lone W adatom at a step of Ta(110) whose edge runs along a close-packed row by RPBE (remark: the same calculation in r2SCAN+rVV10 missed its lab check on barriers) -> hopping barrier on the upper terrace 0.717 eV, hopping barrier along the step's foot 0.663 eV, barrier for descending the step by a hop, from its upper edge 2.334 eV, Ehrlich-Schwoebel barrier by a hop (descent saddle less terrace saddle) 1.502 eV, barrier for descending the step by exchange, from its upper edge 0.336 eV, Ehrlich-Schwoebel barrier by exchange (descent saddle less terrace saddle) -0.496 eV
a single Au adatom at a B step (with a triangular microfacet) of Al(111) by PBEsol (remark: the same calculation in r2SCAN+rVV10 missed its lab check on barriers) -> hopping barrier on the upper terrace 0.070 eV, hopping barrier along the step's foot 0.590 eV, barrier for descending the step by a hop, from its upper edge 0.314 eV, Ehrlich-Schwoebel barrier by a hop (descent saddle less terrace saddle) 0.213 eV, barrier for descending the step by exchange, from its upper edge 0.041 eV, Ehrlich-Schwoebel barrier by exchange (descent saddle less terrace saddle) -0.060 eV